Calculated properties

According to r2SCAN+rVV10, Ag1 Br6 Cs2 La1 (Fm-3m) has a density-of-states mass of conduction electrons of 32 m_0, an effective DOS Nc (T = 300 K) of 4.5e+21 per cm³, a splitting between the lowest and second-lowest conduction bands of 0.02 eV, an effective hole mass of 0.85 m_0, a DOS effective mass m*_DOS (holes) of 7.2 m_0 and a VB effective density of states at 300 K of 4.9e+20 per cm³. According to r2SCAN+rVV10, Na3TcCl7 (Cm) has a density-of-states mass of conduction electrons of 19 m_0, an effective DOS Nc (T = 300 K) of 2.1e+21 per cm³, a gap to the next-higher conduction band in the same spin channel of 0.00 eV, a DOS effective mass m*_DOS (holes) of 14 m_0, a VB effective density of states at 300 K of 1.2e+21 per cm³ and a ΔE to next VB (same spin) of 0.09 eV.